Within r2SCAN+rVV10, one O2 molecule on free-standing monolayer 1H-MoS2 with one Mo vacancy (in its physisorption well) (remark: the molecule can also react with the sheet) is found to have a maximum displacement d_max of any atom in the sheet of 0.01 Å and a total spin magnetic moment of 2 μ_B.